First-principles data

- Pb-alloyed Ta(110), with a top-layer Pb fraction of 0.25: r2SCAN+rVV10 (remark: the added element's arrangement is assumed) vacuum work function 4.31 eV
- TaSi2 (P6422), (10-11) surface, outer planes as cut: Si/TaSi/Ta/TaSi at depths of 0.0/0.5/1.1/1.7 Å: RPBE//rev-vdW-DF2 (remark: not checked against measurements) vacuum work function 4.42 eV [experiment: TaSi2 (P6222): work function = 4.71 eV (298 K)]
- (10-15)-oriented ruthenium surface (P63/mmc, hexagonal), outer planes as cut: Ru/Ru/Ru/Ru at depths of 0.0/0.1/0.8/0.9 Å: r2SCAN+rVV10//rev-vdW-DF2 (remark: not checked against measurements) vacuum work function 4.66 eV [experiment: Ru (hexagonal close packed, P63/mmc): work function = 4.71 eV]
- nickel monoaluminide (Pm-3m, cubic), (2 -1 1) facet, unreconstructed, vicinal to Al-ended (100), lowest-energy edge termination in PBEsol at midway chemical potentials, whose least coordinated atom is Al with 6 neighbours, stoichiometric: LDA on rescaled PBEsol geometries (remark: not checked against measurements) vacuum work function 4.15 eV
- (331)-oriented aluminum surface (Fm-3m, cubic), non-reconstructed, misoriented from the (111) plane: PBEsol (remark: not checked against measurements) vacuum work function 4.07 eV [experiment: Al (Fm-3m): work function = 4.08 eV (approximate, electrode metal)]
- ruthenium aluminide (Pm-3m, cubic), (3 -1 1) facet, unreconstructed, vicinal to Al-ended (100), third lowest-energy edge termination in PBEsol at midway chemical potentials, whose least coordinated atom is Al with 7 neighbours, with 1 fewer Al atom per period than the crystal and its terraces would have: PBEsol (remark: not checked against measurements) vacuum work function 4.31 eV
- (650)-oriented silver surface (Fm-3m, cubic), non-reconstructed, misoriented from the (110) plane: r2SCAN+rVV10 on rescaled PBEsol geometries (remark: not checked against measurements) vacuum work function 4.15 eV [experiment: Ag (Fm-3m): work function = 4.7 eV (mean of literature values)]
- Ir(111) covered by one pseudomorphic Ru monolayer: RPBE (remark: the added element's arrangement is assumed) vacuum work function 4.98 eV
- RhSi (Pnma), (102) surface, outer planes as cut: Si/Rh/Si/Rh at depths of 0.0/0.1/0.4/0.9 Å, axes: 5.6 × 3.1 × 6.4 Å: RPBE//rev-vdW-DF2 (remark: not checked against measurements) vacuum work function 4.67 eV
- (100)-oriented zirconium disilicide surface (Cmcm, orthorhombic), axes: 3.7 × 14.8 × 3.7 Å: optB88-vdW//rev-vdW-DF2 (remark: not checked against measurements) vacuum work function 4.57 eV [experiment: ZrSi2 (Cmcm): work function = 3.95 eV]
- TiN(111) with a full NH adlayer extending the nitrogen sublattice: RPBE on r2SCAN+rVV10 geometries (remark: an idealized termination) vacuum work function 2.39 eV
- W(110) under 1.5% of biaxial tension: RPBE vacuum work function 4.61 eV
- (01-12)-oriented Ni2Al3 surface (P-3m1, trigonal), axes: 4.0 × 4.0 × 4.9 Å: RPBE//rev-vdW-DF2 (remark: not checked against measurements) vacuum work function 4.57 eV
- MoSi2, (320) surface, C11b structure, unreconstructed, vicinal to (110): RPBE on rescaled PBEsol geometries (remark: not checked against measurements) vacuum work function 4.26 eV
- (223)-oriented nickel disilicide surface, fluorite structure, unreconstructed, vicinal to (111), terraces terminated by a complete Si-Ni-Si trilayer, second most stable edge termination in PBEsol at mid-range chemical potentials, lowest-coordinated atom 5-fold Si, Si excess of 1 per period relative to bulk plus terraces: r2SCAN+rVV10 on rescaled PBEsol geometries (remark: not checked against measurements) vacuum work function 4.76 eV
- Rh2Si (Pnma), (102) surface, outer planes as cut: Rh/Rh/Si/Si at depths of 0.0/0.5/0.7/0.9 Å, axes: 5.5 × 3.9 × 7.4 Å: r2SCAN+rVV10//rev-vdW-DF2 (remark: not checked against measurements) vacuum work function 4.82 eV